First-principles data

formula	symmetry	functional	reflectivity for light of wavelength 450 nm [%]	reflectivity for light of wavelength 550 nm [%]	reflectivity for light of wavelength 633 nm [%]	reflectivity for light of wavelength 650 nm [%]
In₅Ir₉B₄	P6̄2m, no. 189	r2SCAN meta-GGA	47	51	55	55
SnAuSr₂	P4/mmm, no. 123	r2SCAN meta-GGA	41	45	60	61
ScTiBe2Si2	P-3m1	r2SCAN meta-GGA	47	49	49	49
MnRh3Zn4	P4/mmm	r2SCAN meta-GGA	54	54	56	56
Sc4HfIn5	P4/mmm	r2SCAN meta-GGA	48	47	47	47
Ru₆Zr₅Hf	Immm, no. 71	r2SCAN meta-GGA	48	49	54	54
Al₂GaZnBa	I4mm, no. 107	r2SCAN meta-GGA	56	58	55	54
Ag₅La	P6/mmm, no. 191	r2SCAN meta-GGA	51	63	70	71
InTaZr₂	P4/mmm, no. 123	r2SCAN meta-GGA	53	47	48	48
Zn₅Pt₂Sr	Immm, no. 71	r2SCAN meta-GGA	64	70	70	71
Ag₃MgSr₂As₄	P4̄m2, no. 115	r2SCAN meta-GGA	37	36	30	28
Ga₂Ta₃TiC₂	P3m1, no. 156	r2SCAN meta-GGA	47	46	49	50
Zn₂Ni₂La	I4/mmm, no. 139	r2SCAN meta-GGA	61	59	59	59
TlPt₅As	P4/mmm, no. 123	r2SCAN meta-GGA	58	64	63	63
AlCu₂NiSc₄	R3̄m, no. 166	r2SCAN meta-GGA	43	43	43	44
Ca3IrSi3	Cmcm	r2SCAN meta-GGA	43	46	44	45
Sn₇Rh₂Ca₃	Cmmm, no. 65	r2SCAN meta-GGA	49	48	51	53
Be₃Co	I4/mmm, no. 139	r2SCAN meta-GGA	46	51	53	53
Ag₄RhMg₅	P4/mmm, no. 123	r2SCAN meta-GGA	69	72	70	71
AuAgBaSb₂	I4̄m2, no. 119	r2SCAN+rVV10	49	48	49	49
Ga₂Pt₅Ca	Immm, no. 71	r2SCAN meta-GGA	61	58	57	56
Ni₉Cr₂W	P4/mmm, no. 123	r2SCAN meta-GGA	65	65	63	63
Pd₂CaAs	Pnma, no. 62	r2SCAN meta-GGA	45	42	47	47
GaMgYCa	F4̄3m, no. 216	r2SCAN meta-GGA	60	57	56	54
Ir₂YSi	I4₁/amd, no. 141	r2SCAN meta-GGA	54	51	54	55
AuRhLa₂	Amm2, no. 38	r2SCAN meta-GGA	49	52	54	56
K₃SrB₂O₆	P3̄m1, no. 164	r2SCAN meta-GGA	4	3	2	2
Re₁₃Ce₈B₁₂	R3̄m, no. 166	r2SCAN meta-GGA	53	53	56	56
La₆Si₂AsI₃	C2/m, no. 12	r2SCAN+rVV10	32	26	24	24
BaIr2In3	Cmcm	r2SCAN meta-GGA	37	47	48	48
InRhHo	P6̄2m, no. 189	r2SCAN meta-GGA	53	46	47	48
Ag₂Pd₅Mg	I4/mmm, no. 139	r2SCAN meta-GGA	56	61	63	64